Simulation summary

| Crystal | Space group | System | Functional | Remark | Result |
|---|---|---|---|---|---|
| ZrTaV2Ge2 | P4mm | - | r2SCAN meta-GGA | - | mean density of states in a window of roughly ±0.2 eV centred on E_F 0.379 states/eV per atom |
| SrCaPt3Zn | R3m | -1.5% [1-100] uniaxial strain | r2SCAN+SOC | - | mean density of states in a window of roughly ±0.2 eV centred on E_F 0.283 states/eV per atom; E_strained − E_unstrained 2.286 meV/atom; stress along the uniaxial loading direction (positive for tension) -2.590 GPa |
| La2PdZnAs2O2 | P-4m2 | +0.8% [100] uniaxial strain | DFT (PBEsol) | - | mean density of states in a window of roughly ±0.2 eV centred on E_F 0.441 states/eV per atom; E_strained − E_unstrained 0.285 meV/atom; stress along the uniaxial loading direction (positive for tension) 0.793 GPa |
| Hf3CO2 | Immm | on the lattice of Hf3CN2 | OFR2 | - | mean density of states in a window of roughly ±0.2 eV centred on E_F 0.325 states/eV per atom |
| Cu2MoBr6 | R-3 | +1.2% isotropic strain within the (0001) plane | r2SCAN meta-GGA | - | mean density of states in a window of roughly ±0.2 eV centred on E_F 0.592 states/eV per atom; spin polarization around the Fermi energy 98.85 %; largest on-site spin moment 1.999 μ_B |
| Hf4AuC2As | P-6m2 | - | HSE06 hybrid DFT | - | mean density of states in a window of roughly ±0.2 eV centred on E_F 0.349 states/eV per atom |
| TiNbMoZn | P4mm | -3% [001] uniaxial strain | DFT (PBEsol) | - | mean density of states in a window of roughly ±0.2 eV centred on E_F 0.786 states/eV per atom; mean carrier speed at the Fermi energy 2.979 10⁵ m/s; E_strained − E_unstrained 7.761 meV/atom; stress along the uniaxial loading direction (positive for tension) -5.631 GPa |
| InAl3N2P2 | P3m1 | - | rMS-RPBEl | - | mean density of states in a window of roughly ±0.2 eV centred on E_F 0.081 states/eV per atom |
| Ru2NiAl3 | P4/mmm | on the lattice of Ru2RhAl3 | HSE06 hybrid DFT | - | mean density of states in a window of roughly ±0.2 eV centred on E_F 0.316 states/eV per atom |
| OsN2 | Pnnm | - | HSE06 hybrid DFT | - | mean density of states in a window of roughly ±0.2 eV centred on E_F 0.131 states/eV per atom |
| Hf3Se4Te2 | P-3m1 | - | rVV10 | - | mean density of states in a window of roughly ±0.2 eV centred on E_F 0.203 states/eV per atom; G_Hill 20.49 GPa; E_Hill 50.76 GPa; single-crystal elastic constant C11 91.56 GPa; single-crystal elastic constant C12 19.04 GPa; single-crystal elastic constant C13 12.75 GPa |
| NiCuGa2 | I-4m2 | - | HSE06 hybrid DFT | - | mean density of states in a window of roughly ±0.2 eV centred on E_F 0.257 states/eV per atom; mean carrier speed at the Fermi energy 9.257 10⁵ m/s; G_Hill 40.59 GPa; E_Hill 110.6 GPa; single-crystal elastic constant C11 169.6 GPa; single-crystal elastic constant C12 139.6 GPa |
| TiV2 | Cmmm | - | optB88-vdW | - | mean density of states in a window of roughly ±0.2 eV centred on E_F 1.499 states/eV per atom |
| Zr2RuHg | P4/mmm | on the lattice of Zr2RuZn | HSE06 hybrid DFT | - | mean density of states in a window of roughly ±0.2 eV centred on E_F 0.427 states/eV per atom; mean carrier speed at the Fermi energy 3.476 10⁵ m/s |
| RhCu5 | P4/mmm | - | TM | - | mean density of states in a window of roughly ±0.2 eV centred on E_F 0.678 states/eV per atom |
| V3In | Pm-3n | in the Ta3In lattice | PBEsol+SOC | - | mean density of states in a window of roughly ±0.2 eV centred on E_F 1.630 states/eV per atom; largest on-site spin moment 0.535 μ_B; maximum absolute local orbital moment 0.018 μ_B |
| Sc2SiTe | R-3m | - | AM05 | - | mean density of states in a window of roughly ±0.2 eV centred on E_F 0.217 states/eV per atom; mean carrier speed at the Fermi energy 5.701 10⁵ m/s |
| TiRh2In | Fm-3m | - | DFT (PBEsol) | - | mean density of states in a window of roughly ±0.2 eV centred on E_F 0.928 states/eV per atom; mean carrier speed at the Fermi energy 2.478 10⁵ m/s |
| Sr2RuAlO6 | Fm-3m | +1.5% isotropic strain within the (001) plane | LDA (VWN) | not the ground state | mean density of states in a window of roughly ±0.2 eV centred on E_F 0.479 states/eV per atom; spin polarization around the Fermi energy -1.73 %; largest on-site spin moment 0.990 μ_B |
| LiMoOsAl | F-43m | +2.4% isotropic strain within the (001) plane | r2SCAN meta-GGA | - | mean density of states in a window of roughly ±0.2 eV centred on E_F 0.096 states/eV per atom; E_strained − E_unstrained 13.45 meV/atom; average in-plane stress (σ_xx + σ_yy)/2 (tensile > 0) 6.458 GPa |
| CaIrAu | Imma | - | vdW-DF-cx | - | mean density of states in a window of roughly ±0.2 eV centred on E_F 0.762 states/eV per atom |
| Heusler TiFe2Sn | Fm-3m | +1.8% shear strain between [001] and [110] | WC | - | mean density of states in a window of roughly ±0.2 eV centred on E_F 0.258 states/eV per atom; mean carrier speed at the Fermi energy 1.504 10⁵ m/s |
| Au2InSn3 | P-4m2 | - | DFT-LDA | - | mean density of states in a window of roughly ±0.2 eV centred on E_F 0.354 states/eV per atom |
| Mg3Pt2Au | P4/mmm | - | DFT (PBEsol) | - | mean density of states in a window of roughly ±0.2 eV centred on E_F 0.244 states/eV per atom; G_Hill 51.80 GPa; E_Hill 135.7 GPa; single-crystal elastic constant C11 186.3 GPa; single-crystal elastic constant C12 78.57 GPa; single-crystal elastic constant C13 101.1 GPa |
| YScGa | P4/nmm | - | DFT (PBEsol) | - | mean density of states in a window of roughly ±0.2 eV centred on E_F 1.575 states/eV per atom; G_Hill 26.71 GPa; E_Hill 70.60 GPa; single-crystal elastic constant C11 85.92 GPa; single-crystal elastic constant C12 59.57 GPa; single-crystal elastic constant C13 51.26 GPa |
| VAl | P21/m | - | SCAN+rVV10 | - | mean density of states in a window of roughly ±0.2 eV centred on E_F 0.584 states/eV per atom; mean carrier speed at the Fermi energy 3.034 10⁵ m/s |
| InSnCu4 | F-43m | on the lattice of InNbCu4 | MS0 | - | mean density of states in a window of roughly ±0.2 eV centred on E_F 0.237 states/eV per atom |
| Ni2In3 | P-3m1 | - | WC | - | mean density of states in a window of roughly ±0.2 eV centred on E_F 0.339 states/eV per atom |
| CsIn2 | Imma | - | WC | - | mean density of states in a window of roughly ±0.2 eV centred on E_F 0.802 states/eV per atom |
| TaPd | P4/mmm | - | r2SCAN+rVV10 | - | mean density of states in a window of roughly ±0.2 eV centred on E_F 0.713 states/eV per atom; mean carrier speed at the Fermi energy 5.396 10⁵ m/s |
| BaCuGaSi2 | I-4m2 | - | HISS | - | mean density of states in a window of roughly ±0.2 eV centred on E_F 0.149 states/eV per atom |
| TiSTe | P63mc | - | rVV10 | - | mean density of states in a window of roughly ±0.2 eV centred on E_F 0.534 states/eV per atom; G_Hill 18.36 GPa; E_Hill 46.67 GPa; single-crystal elastic constant C11 90.71 GPa; single-crystal elastic constant C12 26.15 GPa; single-crystal elastic constant C13 12.66 GPa |